V substituting for Nb in NbRh2Pt (space group P4/mmm) (1 in 8) was studied in DFT (r2SCAN), where its unit cell dimension a equals 3.918 Å, its lattice parameter c equals 3.829 Å, its ⟨d<sub>NN</sub>⟩ (dopant site, 12-fold coordination) equals 2.722 Å and its volume change per atom equals -0.796 %.
An Al atom occupying a Ti lattice site (Al<sub>Ti</sub>) in titanium tin sulfide TiSnS<sub>4</sub> (space group P-3m1, No. 164) (12.5% Al-doped) was studied in r2SCAN+D3(BJ), where its unit cell dimension a equals 3.553 Å, its lattice parameter c equals 23.06 Å, its ⟨d<sub>NN</sub>⟩ (dopant site, 6-fold coordination) equals 2.429 Å and its volume change per atom equals -0.631 %.
A Cr atom occupying an Ag lattice site (Cr<sub>Ag</sub>) in stannite-type SnZnAg<sub>2</sub>S<sub>4</sub> (25% Cr-doped) was studied in DFT (r2SCAN), where its unit cell dimension a equals 5.497 Å, its lattice parameter c equals 12.05 Å, its ⟨d<sub>NN</sub>⟩ (dopant site, 4-fold coordination) equals 2.442 Å and its volume change per atom equals -0.741 %.
the strontium palladium fluoride SrPdF<sub>6</sub> (space group R-3, No. 148) was studied in DFT (PBEsol), where its unit cell dimension a equals 5.398 Å and its lattice parameter c equals 14.99 Å.
the gallium telluride Ga<sub>2</sub>Te<sub>5</sub> (space group Cmc2<sub>1</sub>, No. 36) was studied in HSE06+D3, where its unit cell dimension a equals 4.150 Å, its unit cell dimension b equals 16.18 Å, its lattice parameter c equals 13.64 Å, its ρ equals 5.639 g cm⁻³, its average nearest-neighbour interatomic distance equals 2.659 Å and its average distance between Ga and its 4 nearest neighbours equals 2.652 Å. Experiment gives Ga2Te5 (tetragonal, I4/m) a density of 5.85 g/cm³.
A S atom occupying a P lattice site (S<sub>P</sub>) (site 4 of 5) in Al<sub>4</sub>In<sub>4</sub>P<sub>5</sub>Sb<sub>3</sub> (space group Pm, No. 6) (substituted fraction x = 1/10) was studied in DFT (r2SCAN), where its unit cell dimension a equals 8.542 Å, its unit cell dimension b equals 4.178 Å, its lattice parameter c equals 12.37 Å, its ⟨d<sub>NN</sub>⟩ (dopant site, 4-fold coordination) equals 2.579 Å and its volume change per atom equals 0.047 %.
the strontium thallium oxide SrTl<sub>2</sub>O<sub>2</sub> (space group R-3m, No. 166) was studied in r2SCAN+D3(BJ), where its unit cell dimension a equals 3.609 Å, its lattice parameter c equals 27.49 Å, its ρ equals 8.490 g cm⁻³, its average nearest-neighbour interatomic distance equals 2.547 Å and its average distance between Sr and its 6 nearest neighbours equals 2.524 Å.
the barium strontium oxide BaSr<sub>2</sub>O<sub>3</sub> (space group Immm, No. 71) was studied in hybrid DFT (HSE06), where its unit cell dimension a equals 3.721 Å, its unit cell dimension b equals 5.293 Å and its lattice parameter c equals 11.25 Å.
Al<sub>4</sub>GaInAs<sub>6</sub> (space group P3m1) was studied in DFT (r2SCAN), where its unit cell dimension a equals 4.052 Å and its lattice parameter c equals 20.04 Å.
Within DFT (r2SCAN), Zn2Sn2As3Sb (space group C2) is found to have a unit cell dimension a of 13.36 Å, a unit cell dimension b of 5.983 Å and a lattice parameter c of 5.987 Å.
A Cd atom occupying a Cu lattice site (Cd<sub>Cu</sub>) in barium lanthanum copper sulfide BaLaCuS<sub>3</sub> (space group Pnma, No. 62) (substituted fraction x = 1/8) was studied in DFT (r2SCAN), where its unit cell dimension a equals 11.39 Å, its unit cell dimension b equals 4.256 Å, its lattice parameter c equals 11.90 Å, its ⟨d<sub>NN</sub>⟩ (dopant site, 4-fold coordination) equals 2.499 Å and its volume change per atom equals 1.088 %.
intermetallic MnFe<sub>2</sub>Al (space group I4/mmm, No. 139) was studied in DFT (PBEsol), where its unit cell dimension a equals 3.959 Å and its lattice parameter c equals 5.588 Å.